First-principles data

At the rev-vdW-DF2 level, the band of the symmetric C-H stretch of CH3 bonded to Si (3 modes per cell) at the reacting site before the step O-SiMe3* + AlMe3 → O-AlMe2* + SiMe4 (earlier: SiMe3(NMe2) binds at O-H and loses NMe2 as HNMe2) on hydroxylated α-Al2O3(0001) with a bridging OH density of 15.3 nm⁻² (lateral cell size 1.4 nm²) (remark: not checked against measurements) shows an IR intensity per cell from the dynamic dipole normal to the surface of 2.0 km/mol.
According to r2SCAN+rVV10, the band of the torsion of OH bonded to Ga (mixed with the rock of CH3 bonded to Sn; one mode per cell) at the reacting site after the step O-SnMe3* + H2O → O-SnMe2(OH)* + CH4 (earlier: SnMe4 binds at O-H and loses Me as CH4) on amorphous InGaZnO4 slab bearing 6.9 OH per square nanometer of surface (lateral cell size 1.2 nm²) (remark: not checked against measurements; one small patch, and a learned potential made the glass; the product may have lower forms) has an IR intensity per cell from the dynamic dipole normal to the surface of 22 km/mol.
According to r2SCAN+rVV10, the band of the antisymmetric N-H stretch of weakly hydrogen-bonded NH2 bonded to Si (3 modes per cell) at the reacting site before the step N-H* + RuCp2 → N-Ru(C5H5)* + CpH on β-Si3N4(0001) with NH2 and NH coverages of 6.0 and 6.0 nm⁻² (lateral cell size 1.5 nm²) (remark: not checked against measurements) has an IR intensity per cell from the dynamic dipole normal to the surface of 11 km/mol.
At the PBEsol level, the band of the symmetric Si-F stretch of F bonded to Mo and Si (one mode per cell) at the reacting site before the step F* + SiF3* → SiF4 (earlier: SiF4 dissociates at its bond to F) on bare Mo(110) (1.1 nm² cell) (remark: not checked against measurements) shows an IR intensity per cell from the dynamic dipole normal to the surface of 17 km/mol.
According to PBEsol, the band of the bend of OH bonded to Hf and Si (one mode per cell) at the reacting site after the step O-HfCl(OH)2* + H2O → O-Hf(OH)3* + HCl (earlier: HfCl4 binds at O-H and loses Cl as HCl, then H2O replaces the grafted group's Cl with OH, releasing HCl (twice)) on low-cristobalite SiO2(101) (single-silanol coverage: 4.9 nm⁻²) (lateral cell size 1.6 nm²) (remark: not checked against measurements; the product may have lower forms; rough, from few k-points) has a total in-plane IR intensity per cell (both components added) of 340 km/mol.
According to PBEsol, the band of the antisymmetric C-H stretch of CH2 bonded to C and Si (mixed with the antisymmetric C-H stretch of CH2 bonded to two C; one mode per cell) at the reacting site after the step O-H* + Si(nPr)Cl3 → O-Si(nPr)Cl2* + HCl on hydroxylated m-HfO2(-111) with 2.3 terminal and 2.3 bridging OH groups per nm² (lateral cell size 1.3 nm²) (remark: not checked against measurements; the product may have lower forms; rough, from few k-points) has a total in-plane IR intensity per cell (both components added) of 11 km/mol.
According to PBEsol, the band of the skeletal bend at CH bonded to two C and Co (mixed with the antisymmetric Co-C stretch of CH bonded to two C and Co; the lower in wavenumber of 2 such; 2 modes per cell) at the reacting site after the step CoCp(CO)2 → Co(C5H5)(CO)* + CO* on bare Ir(111) (1.0 nm² cell) (remark: not checked against measurements; the product may have lower forms) has an IR intensity per cell from the dynamic dipole normal to the surface of 2.3 km/mol.
At the r2SCAN+rVV10 level, the band of the symmetric Ru-N stretch of NH2 bonded to two Ru (2 modes per cell) at the reacting site after the step N2H4 → NH2* + NH2* (N2H4 dissociates at its N-N bond) on bare Ru(0001) (1.0 nm² cell) (remark: not checked against measurements; the product may have lower forms) shows an IR intensity per cell from the dynamic dipole normal to the surface of 1.2 km/mol.
At the r2SCAN+rVV10 level, the band of the C-C stretch of CH bonded to two C and W (mixed with the bend of CH bonded to two C and W; bend of CH bonded to two C and two W; the 3rd highest in wavenumber of 3 such; one mode per cell) at the reacting site after the step aniline → NHPh* + H* (aniline dissociates at a bond to H) on bare tungsten (110) substrate (lateral cell size 1.1 nm²) (remark: not checked against measurements; the product may have lower forms) shows an IR intensity per cell from the dynamic dipole normal to the surface of 0.8 km/mol.
According to r2SCAN+rVV10, the band of the Mo-Cl stretch of Cl bonded to Mo (one mode per cell) at the reacting site after the step Si-H* + MoOCl4 → Si-MoOCl3* + HCl on Si(100)-(2×1), with one H on each dimer atom (1.2 nm² cell) (remark: not checked against measurements; the product may have lower forms) has an IR intensity per cell from the dynamic dipole normal to the surface of 92 km/mol.
According to PBEsol, the band of the rock of CH3 bonded to N (mixed with the antisymmetric N-C stretch of CH3 bonded to N; the 2nd highest in wavenumber of 3 such; 4 modes per cell) at the reacting site after the step Si-H* + Hf(NMe2)4 → Si-Hf(NMe2)3* + HNMe2 on 4H-SiC(0001), with one H on each top Si atom (1.0 nm² cell) (remark: not checked against measurements; the product may have lower forms) has an IR intensity per cell from the dynamic dipole normal to the surface of 8.7 km/mol.
According to r2SCAN+rVV10, the band of the bend of OH bonded to Hf and two La (the 2nd highest in wavenumber of 3 such; one mode per cell) at the reacting site before the step O-H* + O-HfCl3* → (O)2HfCl2* + HCl (earlier: HfCl4 binds at O-H and loses Cl as HCl) on hydroxylated hexagonal La2O3(0001), with 10.0 OH per nm² (1.2 nm² cell) (remark: not checked against measurements; one of several forms of this termination) has an IR intensity per cell from the dynamic dipole normal to the surface of 15 km/mol.
According to PBEsol, the band of the symmetric N-C stretch of CH3 bonded to N (one mode per cell) at the reacting site after the step SiMe3(NMe2) → SiMe3* + NMe2* on bare p(2x2) Ge(100) slab with buckled Ge–Ge dimers (lateral cell size 1.3 nm²) (remark: not checked against measurements; the product may have lower forms) has an IR intensity per cell from the dynamic dipole normal to the surface of 12 km/mol.
According to r2SCAN+rVV10, the band of the bend of SH bonded to Si and Zn (the lower in wavenumber of 2 such; one mode per cell) at the reacting site after the step S-H* + SiMe3(NMe2) → S-SiMe3* + HNMe2 on zinc-blende ZnS(110), with one H2S for each top Zn, a third of them split into SH and H (1.2 nm² cell) (remark: not checked against measurements; the product may have lower forms) has an IR intensity per cell from the dynamic dipole normal to the surface of 0.3 km/mol.
According to PBEsol, the band of the antisymmetric Ga-N stretch of N bonded to three Ga and Si (mixed with the Ga-N stretch of N bonded to two C and Ga; the lower in wavenumber of 2 such; one mode per cell) at the reacting site after the step SiMe3(NMe2) → SiMe3* + NMe2* on clean GaN(10-10) (lateral cell size 1.0 nm²) (remark: not checked against measurements; the product may have lower forms; rough, from few k-points) has a total in-plane IR intensity per cell (both components added) of 160 km/mol.
According to r2SCAN+rVV10, the band of the Hf-Cl stretch of Cl bonded to Hf (one mode per cell) at the reacting site after the step O-H* + HfCl4 → O-HfCl3* + HCl on hydroxylated (0001) surface of wurtzite ZnO with 5.6 bridging OH groups per nm² (lateral cell size 1.1 nm²) (remark: not checked against measurements; the slab has an unscreened polarization field; the product may have lower forms) has an IR intensity per cell from the dynamic dipole normal to the surface of 42 km/mol.
At the rev-vdW-DF2 level, the band of the C-H stretch of CH bonded to two C and Cu (4 modes per cell) at the reacting site after the step RuCp2 → Ru(C5H5)* + C5H5* on bare copper (111) substrate (lateral cell size 0.9 nm²) (remark: not checked against measurements; the product may have lower forms) shows an IR intensity per cell from the dynamic dipole normal to the surface of 0.2 km/mol.
According to r2SCAN+rVV10, the band of the bend of CH bonded to two C and Ru (mixed with the bend of CH bonded to two C; the 3rd highest in wavenumber of 6 such; 3 modes per cell) at the reacting site after the step RuCp2 → Ru(C5H5)* + C5H5* on bare Al(111) (1.1 nm² cell) (remark: not checked against measurements; the product may have lower forms) has an IR intensity per cell from the dynamic dipole normal to the surface of 0.2 km/mol.
According to r2SCAN+rVV10, the band of the antisymmetric Hf-Cl stretch of Cl bonded to Hf (one mode per cell) at the reacting site after the step HfCl4 → HfCl3* + Cl* on bare m-WO3(001) (lateral cell size 1.1 nm²) (remark: not checked against measurements; the product may have lower forms) has an IR intensity per cell from the dynamic dipole normal to the surface of 18 km/mol.